Simulation summary

Co-doped Ir(111) (one substitutional dopant, site 4.4 Å below the surface) | rev-vdW-DF2 | Co z-coordinate relative to the top atoms of the clean slab (positive towards vacuum) -4.42 Å | shift of Co from its lattice site 0.02 Å | Co–Ir nearest-neighbour distance 2.69 Å | q$_{Bader}$(Co) 0.38 e | change in the slab's magnetic moment 1.0 μB | largest host-lattice atomic displacement u$_{max}$ 0.05 Å